According to r²SCAN+rVV10, Na₃SrB₅O₁₀ [P1̄, no. 2] has a density of 2.83 g cm⁻³, an energy relative to competing phases of 10 meV atom⁻¹ and a cohesive energy of the solid of 6.08 eV atom⁻¹.
According to r²SCAN, averaged at 300 K, Li₂SnTeO₆ [Pnn2, no. 34] has an avg. m_h* of 2.84 m_e.